Ag2Ra in P6/mmm, no. 191 by r²SCAN => density 7.72 g/cc, energy above the lowest-energy combination of other phases -41 meV per atom, crystal binding energy relative to isolated atoms 2.63 eV atom⁻¹, total density of states (TDOS) at EF 0.33 per eV per atom
Ti2TaMo4 in R-3m by r²SCAN => density 9.79 g/cc, energy above the lowest-energy combination of other phases 5 meV per atom, crystal binding energy relative to isolated atoms 5.84 eV atom⁻¹, total density of states (TDOS) at EF 1.01 per eV per atom
LiBi2NbO6 in R3 by r²SCAN => density 7.61 g/cc, energy above the lowest-energy combination of other phases 52 meV per atom, crystal binding energy relative to isolated atoms 4.97 eV atom⁻¹
BiLiMn in P4/nmm, no. 129 by r2SCAN+rVV10 => density 6.88 g/cc, energy above the lowest-energy combination of other phases -36 meV per atom, crystal binding energy relative to isolated atoms 2.88 eV atom⁻¹
As2Ta in C2/m, no. 12 by r2SCAN+rVV10 => density 10.24 g/cc, energy above the lowest-energy combination of other phases -123 meV per atom, crystal binding energy relative to isolated atoms 5.38 eV atom⁻¹, total density of states (TDOS) at EF 0.07 per eV per atom [experimental value: density = 10.34 g/cm³ (NbAs2 type, X-ray density, X-ray diffraction)]
FeCuBe2 in P4/mmm by r²SCAN => density 5.97 g/cc, crystal binding energy relative to isolated atoms 4.13 eV atom⁻¹, total density of states (TDOS) at EF 0.309 per eV per atom
AcAs2Ni2 in I4/mmm, no. 139 by r²SCAN => density 8.78 g/cc, energy above the lowest-energy combination of other phases 38 meV per atom, crystal binding energy relative to isolated atoms 4.56 eV atom⁻¹, total density of states (TDOS) at EF 0.61 per eV per atom
Ca3NP in R-3c, no. 167 by r2SCAN+rVV10 => density 2.66 g/cc, energy above the lowest-energy combination of other phases 10 meV per atom, crystal binding energy relative to isolated atoms 4.27 eV atom⁻¹